Simulation summary

1. CaCdSn in P-62m, crystal structure from r2SCAN: LAK + Boltzmann transport with a constant relaxation time (remark: the same calculation in r2SCAN missed its lab check on Hall coefficients for a constant mean free path; its Fermi surface is small, so slight doping could change this greatly; the mean Hall coefficient's sign depends on the scattering that is assumed) ordinary weak-field Hall coefficient at 295 K (negative if electron-like) (field along a) 239 ×10⁻¹⁰ m³/C, ordinary weak-field Hall coefficient at 295 K (negative if electron-like) (field along c) 18.6 ×10⁻¹⁰ m³/C, ordinary weak-field Hall coefficient at 295 K (negative if electron-like) (averaged over directions) 166 ×10⁻¹⁰ m³/C
2. pair of neutral Ni and Y atoms in vacuum, lowest state found, E(AB) − E(A) − E(B): scalar-relativistic LDA (remark: not checked against measurements) interaction energy (2 Å apart) -4.651 eV
3. amorphous In-Ga-Zn-O (In:Ga:Zn = 1:3:2), O atom (neighbours Ga at 1.88 Å (which has 4 O), Ga at 2.02 Å (5 O), In at 2.17 Å (6 O)), quenched, defect-free, sample ID 3: r²SCAN (remark: not checked against measurements; a learned potential made the glass) initial-state O 1s binding-energy shift (relative to its element's mean in the defect-free film) -0.17 eV
4. (11-20) 180° domain wall in wurtzite GaN, armchair IDB: HSE06 on r2SCAN+rVV10 geometries (remark: not checked against measurements) wall energy 361.6 mJ/m², barrier for the whole wall to move one step 316.5 mJ/m²
5. amorphous InGaZnO4 with 6.9 OH per nm², C atom (in C6H15O3Si; bonded to 3 H and C; one of 3 alike) of the adsorbed product of the step O-H* + Si(OEt)4 → O-Si(OEt)3* + EtOH, coverage 0.86 per nm²: HSE06 ΔSCF on r2SCAN+rVV10 geometries (remark: its lab check passed, but had no case like this; one small patch, and a learned potential made the glass; the surface is metastable, as it has a lower form; the product may have lower forms) core-level C 1s binding energy (from the vacuum level of the adsorbate-free surface, calibrated to one measured line) 289.77 eV
6. non-crystalline HfO2 with 6.7 surface OH groups per square nanometer, reaction O-H* + HfCp2Cl2 → O-Hf(C5H5)2Cl* + HCl (HfCp2Cl2 = dichlorobis(cyclopentadienyl)hafnium) at a full inhibitor layer of bis(dimethylamino)dimethylsilane (bound by SiMe2(NMe2)2 + H* → SiC4H12N* + C2H7N; 1.7 per nm²), less one molecule per cell,, 1.19 nm² supercell: rev-vdW-DF2//r2SCAN+rVV10 (remark: not checked against measurements; one patch of a glass that a learned potential made) reaction energy (from the separated reactants to the separated products) 0.08 eV
7. a free-standing (010) film of 5 cation layers cut from antipolar orthorhombic (Pbca) Hf0.5Zr0.5O2, indexed on a 10.0 × 5.2 × 5.1 Å cell, Hf and Zr in alternate planes, bare: r2SCAN on r2SCAN+rVV10 geometries (remark: not checked against measurements) surface energy (mean of both faces) 1.82 J/m², energy relative to the bulk monoclinic (P21/c) phase 617.4 meV per cation, energy of the crystal that it was cut from relative to the bulk monoclinic (P21/c) phase 40.9 meV per cation, magnitude of the difference between its faces' vacuum levels 0.88 eV
8. non-crystalline Ta2O5 with 4.7 surface OH groups per square nanometer, H2O adsorbed on a full inhibitor layer of aniline (bound by aniline + OH* → C6H6N* + H2O; 3.9 per nm²), 1.27 nm² supercell: transition-state theory on HSE06-D3(BJ)//r2SCAN+rVV10 (remark: r2SCAN+rVV10 missed its lab check on layers' densities and losses; one patch of a glass that a learned potential made; the slab has a lower form) Arrhenius activation energy of molecular desorption (250 °C) 0.68 eV, log10 of the rate constant of molecular desorption in s⁻¹ (150 °C) 8.0, log10 of the rate constant of molecular desorption in s⁻¹ (250 °C) 9.6, log10 of the rate constant of molecular desorption in s⁻¹ (350 °C) 10.6, log10 of the rate constant of molecular desorption in s⁻¹ (450 °C) 11.3
9. gas-phase reaction e + Mo(C4H6)(CO) → CO⁺ + Mo(C4H6) + 2e, ligand: butadiene: CCSD(T)//ωB97X-D3(BJ) (remark: not checked against measurements; some of this molecule's thresholds have a large triples correction; a ground state's spin is unsure) thermochemical threshold energy at 0 K 16.18 eV
10. CsCl-type RuAl Σ75 (3 -4 0)/(2 -11 10) asymmetric grain boundary (52.2°) decorated with C interstitials, number 1 of 125 candidate sites, most stable first, ranked by a machine-learned force field, solute areal density 0.75 nm⁻²: LAK + Landauer transport (remark: the same calculation in r2SCAN missed its lab check on pure metals' clean boundaries) specific resistance added to the clean boundary's 0.207 fΩ m², specific resistance 1.62 fΩ m², mean electron reflection probability (incident from the (3 -4 0) grain) 68.6 %, mean electron reflection probability (incident from the (2 -11 10) grain) 68.8 %, Landauer conductance per area 0.4242 ×10¹⁵ S/m²
11. GaAs (F-43m) with Be on 3.7% of the Ga sites (8.1×10²⁰ cm⁻³), periodic array of neutral dopants, at the undoped r2SCAN lattice, no spin-orbit coupling: r²SCAN (remark: the same calculation in HSE06 missed its lab check) rise of the absorption edge (undoped host with as many holes in rigid bands) 0.471 eV, optical effective mass (undoped host with as many holes in rigid bands) 0.413 m_e, unscreened plasma energy (undoped host with as many holes in rigid bands) 1.65 eV
12. bare Cu(111) surface, C atom (bonded to H, 2 C and Ru; one of 4 alike) of intact adsorbed tricarbonyl(1,3-cyclohexadiene)ruthenium, surface coverage 1.14 nm⁻²: r2SCAN on r2SCAN+rVV10 geometries (remark: at best metastable, as a reacted form is lower) Bader charge of C (ground state) -0.10 e, range of the initial-state C 1s shifts over the like atoms (highest less lowest) 0.30 eV